[hybrid DFT (HSE06)] (010) α-praseodymium metaborate surface, outermost layer 2 B, subsurface 2 O, from the bulk band edges (remark: 4f levels left out): ionisation energy = 8.34 eV